DFT results

| crystal | space group | theory | mass density [g/cm^3] | energy relative to competing phases [meV atom⁻¹] | cohesive energy [eV atom⁻¹] |
|---|---|---|---|---|---|
| Mg4Te3Se | Pm-3m | r²SCAN | 4.65 | 97 | 3.09 |